Q: What does HSE06 ΔSCF on r2SCAN+rVV10 geometries give for a surface Hf atom (bonded to 4 O, and to 2 F of the adsorbate; 0.9 Å below the adsorbate-free surface's top heavy atom) beside reacted NF3 (split into N (on O) and 3 × F (on Hf)) on bare monoclinic HfO2(001) (coverage 0.95 per nm²) (remark: its lab check passed, but had no case like this; the surface is metastable, as it has a lower form; other products may be lower; less sure for a transition metal in a compound)?
A: The ΔBE(Hf 4f7/2) vs. the substrate peak is 0.32 eV.